{"formula": "non-crystalline In–Ga–Zn oxide with [In]:[Ga]:[Zn] = 5:1:6", "case": "Zn atom (bonded to 4 O at 1.92 to 2.02 Å), quenched structure 2, no defects", "xc": "HSE06 on r²SCAN geometries", "remark": "such values missed their lab check; a learned potential made the glass", "⁶⁷Zn C_Q [MHz]": -15.9}
{"formula": "(101) face of alpha-cristobalite SiO₂ carrying 4.9 hydroxyls per square nanometre as single silanols", "case": "C atom (bonded to H and 3 C; one of 3 alike) of intact adsorbed La(iPrCp)3, areal coverage of 0.61 per square nanometer", "xc": "r²SCAN ΔSCF on r²SCAN+rVV10 geometries", "remark": "its lab check passed, but had no case like this", "binding energy E_b of the carbon 1s level with respect to the vacuum level of the surface without adsorbates (calibrated to one measured line) [eV]": 290.07}
{"formula": "amorphous In-Ga-Zn oxide (In:Ga:Zn = 1:1:4)", "case": "O atom (of a hydroxyl; neighbours Ga at 1.94 Å (which has 5 O), Zn at 2.03 Å (4 O); H at 0.968 Å; 0.97 Å from the defect) at interstitial H (charge +1; as a hydroxyl; nearest metals Ga at 2.5 Å, Zn at 2.5 Å, Zn at 2.6 Å, Zn at 2.7 Å and In at 2.8 Å)", "xc": "r2SCAN", "remark": "such values missed their lab check; a learned potential made the glass", "C_Q(¹⁷O) [MHz]": -7.27, "electric field gradient asymmetry parameter": 0.48}
{"formula": "the gas-phase reaction PdMe2(cod) → PdMe2 + cod", "case": "cod: 1,5-cyclooctadiene", "xc": "PBE0-D3(BJ)", "closest Pd···C distance to the leaving ligand in the undissociated reactant [Å]": 2.259, "upper end of the range of Pd–C distances to the leaving ligand in the optimized reactant structure [Å]": 2.299, "Σ(Wiberg-Mayer bond orders) to the leaving ligand": 0.92, "QTAIM charge of the leaving ligand in the reactant [e]": 0.10, "D_e (frozen fragment geometries) [kJ/mol]": 206}
{"formula": "non-crystalline Ta₂O₅ with 4.7 surface OH groups per square nanometer", "case": "tetrakis(dimethylamido)hafnium adsorbed on a full inhibitor layer of ethanol (bound by EtOH + OH* → C2H5O* + H2O; 4.7 per nm²), less one molecule per cell,, 1.27 nm² supercell", "xc": "optB88-vdW//r²SCAN+rVV10", "remark": "not checked against measurements; one patch of a glass that a learned potential made; the slab has a lower form", "molecular adsorption energy, E(surface + molecule) − E(surface) − E(molecule) [eV]": -2.03}
{"formula": "five-coordinate site of α-AlF₃(011̄2)", "case": "reaction Al* + F* + Hhfac(g) → Al(hfac)* + HF(g) at a top Al atom (originally bonded to 5 F), 1.92 nm² surface cell", "xc": "HSE06-D3(BJ)//r²SCAN+rVV10", "remark": "not checked against measurements", "energy of reaction for ligand uptake [eV]": -0.93}
{"formula": "dysprosium-doped tetragonal Hf₀.₅Zr₀.₅O₂ (space group P42/nmc) with Dy on 12.5% of its cation sites and compensating vacancies on 3.12% of its O sites", "case": "stress-free, Hf₁₄Zr₁₄Dy₄O₆₂ SQS supercell, one configuration", "xc": "r2SCAN", "remark": "the same calculation in r2SCAN+rVV10 missed its lab check; the tetragonal cell is distorted, and is tetragonal only on average; nearer to cubic than to tetragonal", "relative energy (polar Pca2_1 phase = 0) [meV per formula unit]": -17.0}
{"formula": "clean Cu(111) surface", "case": "reaction Ru(EtCp)2 → C14H17Ru* + H* (by C-H scission; Ru(EtCp)2 = bis(ethylcyclopentadienyl)ruthenium) at a full inhibitor layer of pyrrole (bound by pyrrole → C4H4N* + ½ H2; 4.0 per nm²), less one molecule per cell,, 1.48 nm² supercell", "xc": "optB88-vdW//r²SCAN+rVV10", "remark": "not checked against measurements", "E_TS relative to the separated reactants [eV]": 0.66, "barrier height measured from the adsorbed state [eV]": 1.91, "increase in TS energy caused by the inhibitor, relative to the uninhibited surface, each at its best site [eV]": 0.48, "reaction energy before product desorption, relative to the separated reactants [eV]": 0.32}
{"formula": "Y-substituted polar orthorhombic ZrO₂ with Y on 6.25% of cation sites and 1.56% of the O sites vacant to compensate it", "case": "in-plane lattice fixed to the polar phase's (001) plane at 0% biaxial strain, most stable orientation of this phase, one Zr₃₀Y₂O₆₃ special quasirandom structure", "xc": "HSE06 on r²SCAN+rVV10 geometries", "remark": "not checked against measurements", "computed energy gap (counting any defect levels) [eV]": 4.84}
{"formula": "F-loss channel forming HCO⁻ in DEA to gaseous HCOF", "xc": "ωB97M-V//ωB97X-D3(BJ)", "remark": "not checked against measurements", "0 K thermochemical limit for the reaction [eV]": 4.81}
{"formula": "EtOH adsorbed on amorphous Al2O3 with 7.2 OH per nm²", "case": "molecular adsorption, coverage 0.90 nm⁻²", "xc": "RPA+rSE@PBEsol//r²SCAN+rVV10", "remark": "not checked against measurements; one small patch, and a learned potential made the glass; the surface is metastable, as it has a lower form", "E_slab+ads − E_slab − E_ads,free [eV]": -1.13}
{"formula": "isolated system of two neutral germanium atoms", "case": "zero of energy at infinitely separated atoms, lowest electronic state obtained", "xc": "scalar-relativistic ωB97M-V", "remark": "not checked against measurements", "interatomic potential energy U(r) at r = 1.2 Å [eV]": 39.79, "interatomic potential energy U(r) at r = 1.3 Å [eV]": 24.86, "interatomic potential energy U(r) at r = 1.4 Å [eV]": 15.21, "interatomic potential energy U(r) at r = 1.5 Å [eV]": 8.887, "interatomic potential energy U(r) at r = 1.6 Å [eV]": 4.744, "interatomic potential energy U(r) at r = 1.8 Å [eV]": 0.318}
{"formula": "gaseous RuOCl", "case": "name: chlorooxoruthenium", "xc": "ωB97X-D3(BJ)", "remark": "a ground state's spin is unsure", "r(Ru-O) [Å]": 1.662, "r(Ru-Cl) [Å]": 2.226, "Cl–Ru–O angle [degrees]": 125}
{"formula": "β-Ga₂O₃", "sg": "C2/m", "case": "C_{O}-V_{O}, charge 0, on the Ga site with 4 O at 1.84 to 1.87 Å, the O site with 3 Ga at 1.84 to 1.94 Å and the O site with 4 Ga at 1.87 to 2.07 Å, atom: O with 4 Ga at 1.82 to 2.23 Å, 2.7 Å from the defect", "xc": "r²SCAN ΔSCF", "remark": "such values missed their lab check", "O 1s core-level shift relative to the same site in the perfect crystal [eV]": -0.83, "O 1s BE shift referenced to the mean over O sites in the pristine host [eV]": -0.73, "O 1s initial-state CLS vs. the equivalent site in defect-free bulk [eV]": -0.78, "core-hole screening component of the oxygen 1s XPS chemical shift vs. the same crystallographic site in the defect-free crystal [eV]": -0.05}
{"formula": "orthorhombic HfO2(100) on amorphous SiO2", "case": "O atom (bonded to 2 Si at 1.61 to 1.62 Å with an angle of 142°; 5.9 Å into the amorphous SiO2 from the interface) in a stack", "xc": "r²SCAN ΔSCF on HSE06 geometries", "remark": "atoms' shifts narrowly missed their lab check; one small model of the interface; includes this model's interface dipole", "O 1s photoelectron peak shift in binding energy, zeroed at the mean line within the orthorhombic HfO₂ film [eV]": 2.02}
{"formula": "tricarbonyl(1,3-cyclohexadiene)ruthenium adsorbed on hydroxylated monoclinic ZrO2(-111), with 4.5 bridging OH per nm²", "case": "molecular adsorption, coverage 0.75 nm⁻²", "xc": "ωB97M-V//r²SCAN+rVV10", "remark": "not checked against measurements", "E_slab+ads − E_slab − E_ads,free [eV]": -0.88}
{"formula": "parallel bilayer MoSe₂ on the sliding pathway with initial state AbA BcB and final state AbA CaC", "case": "ε_xx = ε_yy = +2%, atomic planes listed from the bottom, A/B/C for anions and a/b/c for cations", "xc": "rev-vdW-DF2", "remark": "not checked against measurements", "lattice parameter fixed to that of the isolated monolayer at the same strain [Å]": 3.360, "change in the vacuum-to-vacuum electric potential difference, top minus bottom [mV]": 124.9, "out-of-plane 2D switchable polarisation (magnitude of ΔP_z/2) [pC/m]": 0.553, "2D elastic coefficient C11 for an individual layer [N/m]": 99.3, "2D elastic coefficient C12 for an individual layer [N/m]": 22.4}
{"formula": "(100)-oriented orthorhombic Hf₀.₅Zr₀.₅O₂ on amorphous SiO₂", "case": "Zr atom (bonded to 1 H at 1.97 Å and 7 O at 2.03 to 2.38 Å; bonded to the added H; 1.0 Å into the orthorhombic Hf0.5Zr0.5O2 from the interface) at interstitial H (charge -1; 1.1 Å into the orthorhombic Hf0.5Zr0.5O2 from the interface) in a stack", "xc": "r²SCAN ΔSCF on HSE06 geometries", "remark": "atoms' shifts narrowly missed their lab check; one small model of the interface; the alloy is an ordered stand-in", "Zr 3d CLS vs. the same atom with the defect absent [eV]": -0.67}
{"formula": "LaGaBi2", "sg": "P6/mmm", "case": "r2SCAN structure", "xc": "LAK", "remark": "without dispersion, so weakly bound layers or chains may lie too far apart", "ρ₀λ product along a (constant mean free path approximation) [×10⁻¹⁶ Ω m²]": 51.0, "ρ₀λ product along c (constant mean free path approximation) [×10⁻¹⁶ Ω m²]": 18.4, "ρλ product (constant mean free path, from the direction-averaged conductivity) [×10⁻¹⁶ Ω m²]": 32.1}
{"formula": "amorphous indium-zinc oxide (1:1 In:Zn)", "case": "O atom (bonded to 2 In and 1 Zn at 2.04 to 2.11 Å), quenched structure 3, no defects", "xc": "r²SCAN with semicore states", "remark": "such values missed their lab check; a learned potential made the glass", "C_Q(¹⁷O) [MHz]": 3.65}
{"formula": "isolated neutral P–Os atom pair", "case": "for the lowest-energy unrestricted determinant found", "xc": "scalar-relativistic r²SCAN", "⟨S²⟩(R = 0.25 Å)": 0.76, "⟨S²⟩(R = 0.3 Å)": 3.75, "⟨S²⟩(R = 0.35 Å)": 3.75, "⟨S²⟩(R = 0.4 Å)": 0.76, "⟨S²⟩(R = 0.45 Å)": 0.76, "⟨S²⟩(R = 0.5 Å)": 0.76}
{"formula": "reaction Ni(Me-amd)* + H* → Ni* + HMe-amd* on Al/Ni-terminated NiAl(110)", "case": "HMe-amd: N,N'-dimethylacetamidine, Me-amd: N,N'-dimethylacetamidinate", "xc": "harmonic transition-state theory on RPBE//rev-vdW-DF2", "remark": "the saddle is only one stage's, and another may be higher; DFT didn't follow the whole path", "log10 of the forward rate constant in s⁻¹ at 200 °C, per site at unit coverages": -1.7, "log10 of the forward rate constant in s⁻¹ at 300 °C, per site at unit coverages": 0.7, "log10 of the forward rate constant in s⁻¹ at 400 °C, per site at unit coverages": 2.3, "log₁₀(k_−1/s⁻¹), reverse step, per site with θ = 1 for each reacting adsorbate, T = 300 °C": 13.1}
{"formula": "substitutional F on the O site in amorphous Ga-Zn-O (Ga:Zn = 2:1)", "case": "in place of an O atom that had three Ga neighbors at 1.86, 1.92 and 2.02 Å, Fermi level at the bottom of the conduction band, with 1/2 F₂ and 1/2 O₂ as references", "xc": "HSE06 (relaxed in HSE06)", "remark": "a learned potential made the glass; not checked against measurements; one site in one model", "formation energy in charge state +1 [eV]": -0.25, "formation energy in charge state -1 [eV]": -0.24}
{"formula": "CH₂NH₂ on Al/Ir-terminated IrAl(110)", "xc": "r²SCAN+rVV10//rev-vdW-DF2", "remark": "the same calculation in rev-vdW-DF2 missed its lab check", "formation energy relative to CH₄(g), NH₃(g) and H₂(g) [eV]": 0.37}
{"formula": "substrate-free ultrathin film of anatase-type TiO₂ (parent space group I41/amd, (101) orientation, 4 cation layers)", "case": "equilibrium in-plane lattice, per-area values based on the as-cut area, adsorbate-free", "xc": "r²SCAN+rVV10", "remark": "not checked against measurements; these methods wrongly put other TiO2 phases below rutile", "ΔE vs. bulk rutile (P42/mnm) [meV per cation]": 246.6, "total energy of the uncleaved crystal relative to that of bulk rutile (space group P42/mnm) [meV per cation]": -4.3}
{"formula": "low-density amorphous structure of InGaZnO₄ at 5.24 grams per cubic centimetre", "case": "O atom (bonded to 1 Ga and 2 Zn; 3.37 Å from the defect) at an O vacancy (charge 0; the missing O was bonded to 2 In and 2 Zn; nearest metals In at 2.1 Å, In at 2.1 Å, Zn at 2.5 Å, Zn at 2.6 Å and Ga at 3.7 Å)", "xc": "r2SCAN", "remark": "not checked against measurements; a learned potential made the glass; includes a lasting rearrangement of the glass; with the core hole its sign may differ", "initial-state oxygen 1s core-electron binding energy minus its mean value in the film without defects [eV]": 0.02, "initial-state O 1s core-level binding energy shift relative to the same atom in the defect-free structure [eV]": -0.17}
{"formula": "non-crystalline In–Ga–Zn oxide with [In]:[Ga]:[Zn] = 3:1:1", "case": "O atom (neighbours In at 2.13 Å (which has 5 O), Ga at 2.16 Å (5 O), In at 2.22 Å (5 O), In at 2.27 Å (5 O)), quenched structure 2, no defects", "xc": "HSE06 ΔSCF on r²SCAN geometries", "remark": "not checked against measurements; a learned potential made the glass", "O 1s binding energy relative to the average for oxygen in the defect-free film [eV]": 0.06}
{"formula": "M-phase (P21/c) Hf₀.₅Zr₀.₅O₂ (1̄01) film with 8 layers of metal ions and vacuum on both sides", "case": "alternating Hf and Zr planes, 3 HF adsorbed per 35 Å² cell on each surface", "xc": "one-shot HSE06 on r²SCAN+rVV10 orbitals and geometries", "remark": "not checked against measurements; sensitive to the arrangement of H", "ionization energy shift with respect to the bare film (referenced to the bulk band edge, average of both faces) [eV]": 1.35}
{"formula": "the gas-phase dissociative ionization e⁻ + GeMe3(SiMe3) → GeMe3⁺ + SiMe3 + 2 e⁻", "xc": "ωB97M-V//ωB97X-D3(BJ)", "remark": "not checked against measurements", "0 K thermochemical limit for the reaction [eV]": 9.51}
{"formula": "MoS₂ (2H polytype, P63/mmc) containing 7.7×10²⁰ As atoms per cm³ on 2.08% of its S lattice sites", "case": "layered bulk crystal, periodic neutral dopants, pristine r2SCAN+rVV10 cell, no SOC", "xc": "LAK on r²SCAN+rVV10 geometries", "remark": "not checked against measurements", "E_V − E_F [eV]": 0.366, "height of the conduction-band minimum (CBM) above the Fermi energy [eV]": 1.382}
{"formula": "gas-phase reaction GeH4 + HF → GeH3F + H2", "xc": "ωB97M(2)//PBE0-D3(BJ)", "remark": "not checked against measurements; a structure keeps a stray imaginary mode; the barrier from the reactants' complex may be much higher", "single-step enthalpy of the transition state relative to separated reactants at 298 K [kJ/mol]": 166.7}
{"formula": "Ru(0001) with adsorbed cyclo-CH(CH₂CH₃)CH₂CH₂CH₂CH₂CH₂", "xc": "r²SCAN+rVV10//rev-vdW-DF2", "remark": "the same calculation in rev-vdW-DF2 missed its lab check on binding energies", "Gibbs free energy change on adsorption (harmonic) at 200 °C and 10 Pa [eV]": 0.03, "Gibbs free energy change on adsorption (harmonic) at 300 °C and 10 Pa [eV]": 0.29, "Gibbs free energy change on adsorption (harmonic) at 400 °C and 10 Pa [eV]": 0.54}